4H-SiC [P63mc], Ga migration by the vacancy mechanism, path: the lowest for long-range travel within one plane, on Si's site, paired with a vacancy of Si, charge -1 | HSE06 (remark: a rival form or path lies close; the pair may not be bound; the supercell may bias an open shell's anisotropy; not checked against measurements) | strain derivative of the migration barrier for biaxial strain in the (001) plane (tensile positive): -321 meV/% | lower limit over orientations of the slope of hopping barrier versus tensile strain, uniaxial loading along [100]: -192 meV/% | largest (most positive) strain coefficient of the migration energy among orientations, under uniaxial tension along [100]: -21 meV/%